{"formula": "H2CrO2", "sg": "Cmc21", "case": "sheet, 2 layers", "xc": "vdW-DF-cx", "remark": "not the ground state", "maximum atom-resolved spin moment [μ_B]": 3.624}
{"formula": "O₈Ti₃V", "sg": "Cm, no. 8", "xc": "B3LYP", "maximum atom-resolved spin moment [μ_B]": 0.981}
{"formula": "Br₇ClLi₆V", "sg": "I4mm, no. 107", "xc": "LDA", "maximum atom-resolved spin moment [μ_B]": 2.551, "enthalpy of mixing ΔH_mix from the Fm3̄m end members Li₆VCl₈ and Li₆VBr₈ [meV atom⁻¹]": 4.208}
{"formula": "Cl₆GaTi", "case": "two-dimensional (2D) nanosheet", "xc": "r2SCAN", "maximum atom-resolved spin moment [μ_B]": 0.792}
{"formula": "Al₁₆As₄N₁₁P", "sg": "I4̄2m, no. 121", "xc": "SCAN", "remark": "doubtful: the moment doesn't fit the electron count, so bands are partly filled on this k-mesh", "maximum atom-resolved spin moment [μ_B]": 0.103}
{"formula": "MnCoP", "sg": "P-62m", "xc": "LDA", "maximum atom-resolved spin moment [μ_B]": 2.355}
{"formula": "beta-Li₃N", "case": "Hᵢ× center, 24-atom simulation cell", "xc": "SCAN", "maximum atom-resolved spin moment [μ_B]": 0.086}
{"formula": "elpasolite F₆FeNaRb₂", "xc": "PBE+U", "maximum atom-resolved spin moment [μ_B]": 4.262}
{"formula": "C15b Ni₅Zr", "case": "Pd_Ni center (6-fold site), 5% Pd-doped", "xc": "PBE", "maximum atom-resolved spin moment [μ_B]": 0.294}
{"formula": "spinel Cr₂S₄Zn", "sg": "Fd3̄m, no. 227", "xc": "PBEsol", "maximum atom-resolved spin moment [μ_B]": 2.701}
{"formula": "α-N₄Si₃", "sg": "P31c, no. 159", "case": "C_N center (site 4 of 4), substituted fraction x = 1/16", "xc": "PBEsol", "maximum atom-resolved spin moment [μ_B]": 0.228}
{"formula": "FeCo", "sg": "R-3m", "xc": "PBEsol", "maximum atom-resolved spin moment [μ_B]": 2.684, "experiment": "Fe0.5Co0.5 (alloy): ordered moment = 2.9 μB (for Fe, neutron diffraction)"}